First-principles data

Task: estimate the r2SCAN result for an oxygen–indium divacancy (V_O–V_In) in cubic In2O3 (net charge -1, at the In lattice position having 6 O atoms 2.13 to 2.23 Å away) (remark: such values missed their lab check, which had only other elements).
Answer: ΔEB(In 3d) w.r.t. perfect bulk (initial-state approx., 1 atom, 4.1 Å from defect center) -0.74 eV and ΔEB(In 3d) w.r.t. perfect bulk (initial-state approx., 1 atom, 4.2 Å from defect center) -0.82 eV